Computed values

Formula & Space group & System & Theory & Remark & Result \\
\hline
fluorinated bixbyite In2O3(111) with 3.4 bridging F per nm² & - & recoil ejection of O from the surface, kick 50° from the outward normal at a random open azimuth to the O atom, which has 3 O-In bonds to the surface and lies 0.63 Å below the highest atom, 1.78 nm² cell at 0 K & r²SCAN molecular dynamics & not checked against measurements; it probably has to squeeze past another atom & threshold recoil energy 7.27 eV; ratio of the threshold recoil energy to the frozen-atom removal energy 1.16 \\
pristine Ir(111) slab & - & band of the skeletal bend at N bonded to two C and two Ir (mixed with the rock of CH3 bonded to N; the highest in wavenumber of 3 such; one mode per cell) at the reacting site after the step Ti(NMe2)4 → Ti(NMe2)3* + NMe2*, 1.0 nm² cell & rev-vdW-DF2 & not checked against measurements; the product may have lower forms & infrared intensity (per cell, field normal to the surface) 0.8 km/mol \\
pristine silver (111) substrate & - & Zn atom (in C2H5Zn; bonded to C, and to 3 Ag of the surface) of the adsorbed product of the step ZnEt2 → ZnEt* + Et*, coverage 0.87 per nm² & RPBE ΔSCF on r²SCAN+rVV10 geometries & not checked against measurements; the product may have lower forms & core-level Zn 2p3/2 binding-energy shift (relative to Zn bonded to 2 C in gaseous ZnEt2, after adding the adsorbate-free surface's work function) -2.56 eV \\
HfSiO4 & I41/amd & La on Hf's site next to interstitial H, charge -1, spin 1/2, about C1 symmetry, nucleus: Si with 4 O at 1.62 to 1.64 Å, 1.87 Å from the atom with the most spin & DFT-HSE06 & this charge is never the stable one; the isotropic part lacks core polarization & principal ²⁹Si hyperfine value (smallest in size) 26.6 MHz; principal ²⁹Si hyperfine value (middle in size) 30.9 MHz; principal ²⁹Si hyperfine value (largest in size) 31.2 MHz \\
tetragonal (P42/nmc) HfO2 co-doped with 12.5 at.% Sc and 6.25 at.% Mo (cation basis) & - & stress-free, one quasi-random Hf26Sc4Mo2O64 cell & r²SCAN+rVV10 & the tetragonal cell is distorted, and is tetragonal only on average & mean Bader charge of Sc 2.14 e; mean Bader charge of Hf 2.74 e; mean Bader charge of Mo 2.85 e; mean Bader charge of O -1.33 e \\
cassiterite (SnO2) & - & Hg at the Sn position (Hg_Sn), charge +1, spin 1/2, about C2h symmetry, nucleus: O with 1 Hg at 2.04 Å and 2 Sn at 2.11 Å, 3.01 Å from the atom with the most spin, mean of 2 alike & r²SCAN on HSE06 geometries & - & quadrupole coupling eQVzz/h of ¹⁷O -10.5 MHz; net spin on the atom (in its Voronoi cell) 0.030 electrons \\
amorphous ternary oxide containing gallium and zinc in a mole ratio of 5 to 1 & - & O atom (bonded to 2 Ga and 2 Zn; 3.61 Å from the defect) at an O vacancy (charge +2; the missing O was bonded to 3 Ga; nearest metals Ga at 2.0 Å, Ga at 2.2 Å, Ga at 2.2 Å, Ga at 3.1 Å and Ga at 3.6 Å) & DFT-r2SCAN & not checked against measurements; a learned potential made the glass; without the cell's charged background, about 0.2 eV higher per unit of positive charge; with the core hole its sign may differ & initial-state O 1s binding-energy shift (relative to its element's mean in the defect-free film) 0.69 eV; initial-state O 1s binding-energy shift (relative to the same atom without the defect) 0.56 eV \\
baddeleyite-type HfO2 & - & In-La pair (In_Hf–La_Hf), charge -1, spin 1/2, about C1 symmetry, nucleus: Hf with 7 O at 2.01 to 2.34 Å, 2.17 Å from the atom with the most spin & r²SCAN on HSE06 geometries & this charge is never the stable one; the isotropic part lacks core polarization & isotropic ¹⁷⁷Hf hyperfine coupling a -22.3 MHz; axial ¹⁷⁷Hf hyperfine coupling b (A∥ = a + 2b) -0.80 MHz \\
gaseous BMe2(thf) & - & name: dimethyl(tetrahydrofuran)boron & ωB97M-V//ωB97X-D3(BJ) & not checked against measurements; the ion is at best metastable & adiabatic electron affinity (the anion is in loosely held pieces) -0.07 eV \\
reaction Co(acac)3* → Co(CH3C(O)CHC(CH2)O)(acac)2* + H* on Si-terminated CoSi2(111) precovered with 6.1 H per nm² & - & 1.49 nm² cell, acac: acetylacetonate & harmonic transition-state theory on RPBE//rev-vdW-DF2 & may be too fast, as any rise to the separated fragments isn't counted; the reactant is unbound in this method, so this means little & log10 of the forward rate constant in s⁻¹ (200 °C) 8.4; log10 of the forward rate constant in s⁻¹ (300 °C) 9.6; log10 of the forward rate constant in s⁻¹ (400 °C) 10.4 \\
CaO in the rock-salt structure with Mg occupying 4 of the 16 Ca sites in the cell & - & one quasi-random cell, stress-free, space group Cm, pseudocubic axes a ≤ b ≤ c, single domain at 0 K and fixed strain & DFT-PBEsol & the same calculation in r2SCAN+rVV10 missed its lab check & mean static permittivity 21.0; static permittivity along a 18.0; static permittivity along b 18.0; static permittivity along c 27.0 \\
missing O atom with H added, near the boundary of amorphous La2O3 on amorphous SiO2 & - & 0.5 Å into the amorphous La2O3 from interface 1 & DFT-HSE06 & one site in one model; includes a wider rearrangement of the stack; not checked against measurements & binding energy (positive if bound) relative to interstitial H 3.5 Å into the amorphous SiO2 (Fermi level at the CBM of amorphous La2O3) 0.61 eV \\
Si(111) surface with each outermost Si atom capped by one Cl atom & - & O atom (bonded to 2 Si of the surface; one of 2 alike) of reacted RuO4 (split into ClO2Ru (with Cl from the slab, on Si) and 2 × O (on Si)), coverage 0.87 per nm² & r²SCAN+rVV10 & other products may be lower & shortest bond length O-Si (to the surface) 1.61 Å; longest bond length O-Si (to the surface) 1.67 Å; height above the adsorbate-free surface's top heavy atom -1.6 Å \\
gas-phase dissociative ionization e⁻ + Hf(SiCl3)(NMe2)3 → Hf(NMe2)3 + SiCl3⁺ + 2 e⁻ & - & - & B2GP-PLYP-D3(BJ)//ωB97X-D3(BJ) & not checked against measurements & thermochemical threshold energy at 0 K 11.53 eV \\
isolated W adatom on Pt(111) under 1.5% biaxial tensile strain & - & - & transition-state theory on r²SCAN+rVV10 with PBEsol's prefactor & not checked against measurements; the slab's magnetism may be an artefact; the prefactor is assumed, and may be tenfold off & rate per path of exchange with a surface atom (25 °C) 3.7 s⁻¹; rate per path of exchange with a surface atom (100 °C) 980 s⁻¹; rate per path of exchange with a surface atom (250 °C) 560000 s⁻¹; rate per path of exchange with a surface atom (400 °C) 1.9e+07 s⁻¹ \\
bare wurtzite ZnO(10-10) & - & C atom (in C4H10AlO; bonded to 3 H and Al) of the adsorbed product of the step AlMe2(OiPr) → AlMe(OiPr)* + Me*, coverage 0.75 per nm² & PBEsol ΔSCF on r²SCAN+rVV10 geometries & not checked against measurements; the product may have lower forms & core-level C 1s binding-energy shift (relative to C bonded to 3 H and Al in gaseous AlMe2(OiPr)) -0.91 eV \\
one O2 molecule on H-terminated porous monolayer h-BN (free-standing, ten-atom two-fused-ring pore, 8 rim atoms with one H each) & - & the relaxed defect's two sides differ, and one is called the upper, in its physisorption well on the upper side & HSE06-D3(BJ) on r²SCAN+rVV10 geometries & the molecule can also react with the sheet & net spin moment 2 μB; calculated gap between the filled and empty levels at Γ (in a periodic sheet of 94 atoms) 2.78 eV \\
GaF3(01-12) at its fivefold site & - & ligand transfer F* + BCl3 → Cl* + BFCl2, which hands Cl to a top Ga atom (originally bonded to 5 F; already with 2 Cl in place of as many F), 2.01 nm² cell & RPBE//r²SCAN+rVV10 & r2SCAN+rVV10 missed its lab check on barriers; a higher saddle may lie on the way; other bonds change too; the saddle covers only part of the step & reverse barrier (from the adsorbed products) 0.96 eV \\
Al(Me-amd)Cl adsorbed on Al/Ru-terminated RuAl(110) & - & Me-amd: N,N'-dimethylacetamidinate & optB88-vdW//rev-vdW-DF2 & the same calculation in rev-vdW-DF2 missed its lab check & formation energy (against Al(s), CH4(g), NH3(g), HCl(g) and H2(g)) -0.16 eV \\
the aqueous cleavage of the Ta-O bond of TaO(OH)2-OTaO(OH)2 (a cluster model of Ta2O5) by acid hydrolysis with H3O⁺ & - & 2 further explicit waters, etchant at 1 mol/L, hydrolysis & ωB97M-V/C-PCM//B3LYP-D4 & this method missed its lab check; includes the metal's uptake of water; the metal may hold too few waters; forms with a further bridge, which can be much lower, were left out & Gibbs energy of the reactant complex relative to the separated reactants (25 °C) -131.7 kJ/mol \\
Ga3AlP4 & P-43m & Mg on Al's site, an ordered alloy & DD-RSH-CAM + a hydrogenic model with r²SCAN's band mass & this method missed its lab check & transition level above valence band (0/-1) 0.08 eV; transition level below conduction band (0/-1) 2.30 eV \\
a-HfO2/1L-MoS2 heterostructure & - & O atom (bonded to 3 Hf at 2.15 to 2.31 Å; 0.0 Å from the defect's centre; 2.0 Å into the amorphous HfO2 from the interface) at an O dangling bond (backed by three Hf) (charge -1; 2.0 Å into the amorphous HfO2 from the interface) in a stack & PBEsol ΔSCF on HSE06+D3(BJ) geometries & atoms' shifts narrowly missed their lab check; one small model of the interface & core-level O 1s binding-energy shift (relative to the same atom without the defect) -2.28 eV; initial-state part of the O 1s shift (relative to the same atom without the defect) -1.52 eV; final-state (screening) part of the O 1s shift (relative to the same atom without the defect) -0.76 eV \\
a Ge vacancy near the interface of HfO2/SiO2 on Si0.75Ge0.25(001) strained to Si & - & 7.3 Å into the Si0.75Ge0.25 from interface 4, the lower (001) face of Si0.75Ge0.25 against SiO2, at a site bonded to 1 Ge + 3 Si & DFT-HSE06 & one site in one model; this method missed its lab check & isotropic Si-29 hyperfine coupling of the atom with the most spin (charge state +1) -284.6 MHz \\
interstitial H in amorphous In-Ge oxide (In:Ge = 5:1) & - & 155-atom sample no. 1 & DD-PBE0 + transition-state theory with r²SCAN prefactors & a learned potential made the glass; the activation energy is too high, to judge by measurements on In-Ga-Zn oxides & activation energy of the defect's diffusivity (charge +1, 100 to 400 °C) 0.78 eV; log10 of the diffusivity's Arrhenius prefactor in cm²/s (charge +1, 100 to 400 °C) -2.2 \\
Ga dangling bond back-bonded to three N atoms near the Al2O3/Al0.25Ga0.75N(0001) interface & - & 0.9 Å into the Al0.25Ga0.75N from interface 1, the Ga face, (0001), of Al0.25Ga0.75N against Al2O3, total charge 0, reaction: Ga• + HF → Ga-F + H & r²SCAN+rVV10 & one path at one site in one model; not checked against measurements & reaction energy from separated reactants to separated products 0.25 eV \\
amorphous InGaZnO4 with 6.9 OH per nm² & - & surface O atom (bonded to H and Ga, and to Ti of the adsorbate; 1.2 Å below the adsorbate-free surface's top heavy atom) beside the adsorbed product of the step O-TiCl3* + H2O → O-TiCl2(OH)* + HCl (earlier: TiCl4 binds at O-H and loses Cl as HCl), coverage 0.86 per nm² & r²SCAN on r²SCAN+rVV10 geometries & one small patch, and a learned potential made the glass; the surface is metastable, as it has a lower form; the product may have lower forms & Bader charge of O (ground state) -1.26 e; Bader charge of O (with the core hole, counting its charge) -0.99 e \\
bare Ta(110) & - & ordered monolayer of the alcohol C18H38O (R-OH → RO* + ½ H2, R = octadecyl), 5.21 molecules per nm², 2 per cell & optB88-vdW on rev-vdW-DF2 geometries & this kind of calculation missed its lab check; such changes were mostly too negative; noisy by about 0.05 eV & change in work function on coating -2.51 eV \\
clean (110) face of GeO2 in the tetragonal rutile structure & - & etch step COF2(g) → COF (on 1 O) + F (on 1 Ge) (COF2 breaking its C-F bond), 1.07 nm² cell & HSE06-D3(BJ)//r²SCAN+rVV10 & not checked against measurements; sensitive to the slab's thickness & activation barrier (from the adsorbed state) 0.84 eV; transition-state energy (relative to the separated reactants) 0.15 eV; reverse barrier 1.65 eV; overall barrier (largest rise from any state to a later one) 0.84 eV \\
amorphous In-Ga-Zn oxide (In:Ga:Zn = 1:1:2) & - & O atom (neighbours Ga at 1.89 Å (which has 4 O), Zn at 2.01 Å (4 O), Zn at 2.03 Å (5 O), In at 2.12 Å (6 O)), defect-free, quenched sample 6, 1 eV broadening, energy scale calibrated to ZnO's measured peak & LAK with a full core hole on r²SCAN geometries & not checked against measurements; a learned potential made the glass & peak cross-section of the O K-edge absorption (1st of 2 peaks) 1.11 Mb; peak cross-section of the O K-edge absorption (2nd of 2 peaks) 0.50 Mb \\
one added water molecule (whole or as two hydroxyls) in amorphous Ga-Zn oxide (Ga:Zn = 1:1) & - & at a site beside a void where it rests at charge 0 as two hydroxyls, with O bonded to Ga at 1.92 Å, Zn at 2.12 Å, and O bonded to Zn at 2.07 Å, Zn at 2.13 Å, Zn at 2.20 Å, Fermi level at the conduction band minimum, against water vapour & HSE06 (relaxed in HSE06) & a learned potential made the glass; not checked against measurements, and a related check on crystals missed; without dispersion; one site in one model; includes a lasting rearrangement of the glass & formation energy (charge 0) -1.22 eV \\
hydrolytic Hf–N bond scission by H2O in aqueous solution (oxidised hafnium nitride surface modelled as a HfF3-NH2 cluster) & - & 3 further explicit waters, in pure water, hydrolysis & ωB97M-V/C-PCM//B3LYP-D4 & this method missed its lab check; includes the metal's uptake of water; the metal may hold too few waters & Gibbs energy of the reactant complex relative to the separated reactants (25 °C) -187.8 kJ/mol; Gibbs energy of the transition state relative to the separated reactants (Hf-N breaks, 25 °C) -144.7 kJ/mol; Gibbs energy of the product complex relative to the separated reactants (25 °C) -193.6 kJ/mol \\
a-In–Ga–Zn–O with cation ratio In:Ga:Zn = 4:1:1 & - & In atom (bonded to 5 O; 2.83 Å from the defect) at interstitial H (charge -1; as a hydroxyl; nearest metals In at 2.6 Å, In at 2.7 Å, In at 2.8 Å, Zn at 3.2 Å and In at 3.2 Å) & HSE06 on r²SCAN geometries & such values missed their lab check, which had only other elements; a learned potential made the glass; it may ionize in a larger cell; metals trap two of the electrons, and in HSE06 such forms are almost never as stable as charge +1 & quadrupole coupling C_Q of ¹¹⁵In 103 MHz \\